Simulation summary

compound & symmetry & system & theory & result \\
\hline
C$_{4}$Hf$_{3}$Nb & R$\bar{3}$m & phosphorus substitutional on carbon (next to 6 Hf), 1/16 substitution & r2SCAN & electronic density of states near the Fermi level (within about 0.4 eV) 0.207 states/eV per atom \\
BiTaN2S & P-6m2 & Si substituting for Bi, 1 in 6 & r2SCAN & substitution energy E$_{sub}$ -3.42 eV \\